Computed values

Y3Pt2Ge4 (space group C2/m) was studied in r²SCAN, where its field gradient Vzz (Pt) equals 26.8 ×10²¹ V/m² and its field gradient's asymmetry (Pt) equals 0.21. rhombohedral La$_{3}$Rh$_{2}$ (space group #148) was studied in r²SCAN, where its field gradient Vzz (Rh) equals -6.99 ×10²¹ V/m² and its field gradient's asymmetry (Rh) equals 0.77. Hole carriers in rhombohedral ZnIn$_{4}$P$_{4}$S (space group #160) was studied in r2SCAN + spin-orbit coupling (remark: The undoped crystal's own electrons and holes change the coefficient by 10 μV/K or more up to 10¹⁸ per cm³ at 900 K, and the second set's often at heavier doping and lower temperature too. Those values hang on the gap, and on giving electrons and holes the same relaxation time. r2SCAN usually makes a gap too narrow. HSE06 gives these bands a gap of 1.36 eV), where its Seebeck coefficient at 300 K (doping 1e+21 per cm³) equals 25 μV/K. IrRb2Cl2F4 (space group C2/m) was studied in r²SCAN, where its field gradient Vzz (Ir) equals -41.5 ×10²¹ V/m² and its field gradient's asymmetry (Ir) equals 0.11.